Calculations on the yttrium scandium oxide YSc3O6 (space group No. 206) with r²SCAN yield a bulk modulus B0 of 175 GPa.
With HSE06, we obtain for BaCd(SeO4)2 (space group No. 148) a theoretical band gap of 5.14 eV.